Simulation summary

formula	symmetry	theory	shear elastic modulus [GPa]	elastic modulus (E) [GPa]
PTeSe3	P21/m, no. 11	r2SCAN+rVV10	12	30
PaAs	Fm-3m	r²SCAN	64	163
CaScO4B	Pnma, no. 62	r²SCAN	55	144
LiMgAsO4	Pnma	r2SCAN+U	58	143